out-diffusion of F toward the Ni-terminated δ-Ni<sub>2</sub>Si(100) surface (b < a < c setting, F coverage 1.9 nm⁻², lowest-energy site ≤ 2.15 Å deep → lowest-energy surface site) was studied in RPBE on rescaled rev-vdW-DF2 geometries (remark: not checked against measurements; the saddle leads to a state with a displaced host atom), where its overall energy barrier without zero-point correction equals 0.29 eV.
An ordered monolayer of the carboxylic acid C8H8O2 (R-COOH → RCOO* + ½ H2, R = benzyl) on bare Ta(110) (3.72 molecules per nm², 2 per cell) was studied in r2SCAN+rVV10 on rev-vdW-DF2 geometries (remark: this kind of calculation missed its lab check; such changes were mostly too negative; a carboxylate has bent over, and binds through its carbon too), where its WF shift vs. uncoated substrate equals -1.27 eV.
Within PBEsol on rescaled r2SCAN geometries, an unsupported Ø 0.56 nm nanowire with [110] axial orientation, made of Al<sub>3</sub>Zr (space group I4/mmm) (Strukturbericht D0₂₃, 8 atoms per translational repeat, stoichiometry Al<sub>6</sub>Zr<sub>2</sub>) (remark: partly reconstructed from the ideal cut) is found to have a maximum magnetic moment per atomic site of 0.21 Bohr magnetons, a minimum atomic magnetic moment m<sub>min</sub> (negative when opposite to the largest moment) of 0.00 Bohr magnetons and a Σμ_i over all atoms in the 8-atom cell of 0.46 Bohr magnetons.
Within r²SCAN, the yttrium–scandium complex (Y<sub>Zr</sub>–Sc<sub>Hf</sub>) in HfZrO<sub>4</sub> (space group Pc) (0 charge state, polar o-phase, Hf and Zr ordered on alternate (001) planes) (remark: such values missed their lab check) is found to have an O 1s binding energy shift relative to defect-free bulk in the initial-state approximation (single atom 2.9 Å from the defect centre) of -0.29 eV, an O 1s binding energy shift relative to defect-free bulk in the initial-state approximation (single atom 3.0 Å from the defect centre) of 0.03 eV, an O 1s binding energy shift relative to defect-free bulk in the initial-state approximation (single atom 3.4 Å from the defect centre) of -0.12 eV, an O 1s binding energy shift relative to defect-free bulk in the initial-state approximation (single atom 3.7 Å from the defect centre) of 0.07 eV, an O 1s binding energy shift relative to defect-free bulk in the initial-state approximation (single atom 3.8 Å from the defect centre) of -0.21 eV and an O 1s binding energy shift relative to defect-free bulk in the initial-state approximation (single atom 3.9 Å from the defect centre) of -0.15 eV.
The etch step (*Ge)SiCl3 + *Si-Cl → *Ge-*Si + SiCl4(g), where the two that stay were already bonded before the step (SiCl4 leaving, with a neighbour's Cl; once the site has reacted with 2 Cl2; Ge in place of two of the site's Si neighbours) on Si(100)-(2×1) slab fully Cl-capped at the dimers, one Cl per dimer atom (periodic surface cell, 1.18 nm² in area) was studied in r2SCAN+rVV10 (remark: this method missed its lab check on barriers; includes the strain of a crowded layer), where its barrier height equals 0.39 eV, its activation energy of the reverse reaction, measured from the adsorbed products equals 1.19 eV and its E<sub>a</sub>,overall (largest rise from any state to a later one, incl. desorption) equals 0.39 eV.
Within GGA-PBEsol, randomly placed Ga atoms on Mo sites in Mo (space group Im-3m) (12.0 per 100 lattice sites) is found to have a shortest Ga–Ga distance of 2.70 Å, a shortest Ga–Mo distance of 2.65 Å and a shortest Mo–Mo distance of 2.59 Å.
Within RPBE//r2SCAN+rVV10, the reaction H* + Br* → HBr(g) (recombinative desorption) at neighbouring atoms of two dimers in one row (Ge-H and Sn-Br) on Ge(001)-(2×1) with no spectator adsorbates around the reaction site (slab model with a 2.56 nm² lateral cell) (remark: r2SCAN+rVV10 missed its lab check on barriers; no saddle was found) is found to have a forward activation energy of 1.20 eV.
An O atom (bonded to 3 Ga; 2.80 Å from the defect) at an O vacancy (charge +2; the missing O was bonded to 1 In and 2 Ga; nearest metals Ga at 2.2 Å, In at 2.3 Å, Ga at 2.7 Å, Ga at 2.9 Å and Ga at 3.3 Å) in amorphous In-Ga mixed oxide with a molar In-to-Ga ratio of 1:5 was studied in LAK on r2SCAN geometries (remark: such values missed their lab check; a learned potential made the glass), where its electric quadrupole coupling constant C_Q of the O-17 nucleus equals 4.47 MHz.